First-principles data

Task: estimate the VASP (PBE) result for the (111) surface of diamond fully terminated with equal numbers of fluorine, hydrogen and nitrogen atoms.
Answer: energy change upon grafting 0.532 eV per site and electron affinity χ 1.98 eV

Task: estimate the PBE0 result for InAlS3 (space group Cmc21).
Answer: PBE0 band gap 3.73 eV

Q: What does r2SCAN+rVV10 give for Cs2EuBr4 (space group I4/mmm)?
A: The degree of elongation of the equilibrium particle shape is 1, the flatness of the equilibrium crystal habit is 1.28, the relative area of the most exposed facet family in the Wulff construction is 48 %, the Wulff-shape surface energy Σγ_hkl A_hkl/ΣA_hkl is 0.18 J/m^2, the 5 nm particle formation energy is -2.081 eV per atom and the area fraction of {001} facets in the Wulff shape is 41 %.

Task: estimate the r2SCAN+rVV10 result for the (001) surface of CsRbCu4O3 (space group C2/m) (another cut) (remark: may be polar).
Answer: surface energy σ 0.36 J/m^2

Task: estimate the VASP (PBEsol with hybrid band edges) result for ZnTe, doped with 10^20.4 cm⁻³ Li and 10^20.2 cm⁻³ Al, grown at 1000 °C with anion share 0.8.
Answer: acceptor depth 0.0447 eV, log₁₀(solubility/cm⁻³) 21.12 and supersaturation expressed as a chemical potential difference -0.148 eV

Q: What does r2SCAN meta-GGA give for triclinic W3TiMgN6 (space group P1)?
A: The total magnetic moment per atom is 0.00 μB/atom.

Task: estimate the r2SCAN meta-GGA result for BN: monolayer hexagonal BN with 3 Si added, structure 7e88e7.
Answer: ΔE vs. initial structure -8.01 eV

Q: What does r2SCAN meta-GGA give for triclinic PbBiO5P (space group P-1)?
A: The D_calc is 7.17 g/cm3, the energy relative to the most stable decomposition products is -4 meV/atom and the crystal binding energy relative to isolated atoms is 4.76 eV per atom.

Task: estimate the r2SCAN, against HSE06's band edges result for an interstitial hydrogen atom in hexagonal NbNaO2 (space group P63/mmc).
Answer: donor CTL below the CB minimum 0.97 eV, acceptor level of interstitial hydrogen above the valence-band maximum 1.62 eV and depth of the deepest CTL from the closest band edge 0.97 eV

Task: estimate the r2SCAN meta-GGA result for Br|Si3|H at −2.5% strain with 19.3×10¹² electrons per cm².
Answer: Stark shift ΔEg 27 meV, V_gate 1.62 V and capacitance-equivalent oxide thickness 1.41 nm

Task: estimate the r2SCAN+rVV10 result for the (011) facet of monoclinic aluminium antimonate (AlSbO4) (space group P2/c).
Answer: surface energy σ 1.81 J/m^2

Q: What does our DFT code (PBE-D4) give for SiO2 with the CAN topology at 360 K and 8 bar (pure Cl2)?
A: The heat of adsorption Q_ads is 45.1 kJ/mol, the activation barrier for intracrystalline diffusion is 0.434 RT and the log10 of the Henry coefficient in mmol g⁻¹ bar⁻¹ is 2.72.

Q: What does our DFT code (PBEsol) give for TiN: the TiN(001) surface with 3 Al added and 1 N removed, structure 843f49?
A: The ΔE vs. initial structure is 0.66 eV.

Task: estimate the r2SCAN meta-GGA result for SiC: 4H-SiC with 1 N added, and 1 C and 1 Si removed, in charge state −1, structure 9d6f24.
Answer: ΔE vs. initial structure -0.65 eV

Task: estimate the r2SCAN meta-GGA result for orthorhombic Ba2OBr2 (space group Ibam).
Answer: total magnetic moment per atom 0.00 μB/atom

Q: What does DD-r2SCANH with spin-orbit coupling give for monoclinic CdBiO2Cl (space group P21/m)?
A: The calculated band gap is 4.90 eV.